Q: What does HSE06@PBE give for a 2D sheet of ordered GaTe0.5Se0.5 [P3m1] (3L) (remark: doubtful)?
A: The ionization potential is 5.49 eV.

Task: estimate the DFT-HSE06 result for a 2D sheet of GeBi2Te4 [R-3m] (2L).
Answer: ionization potential 5.28 eV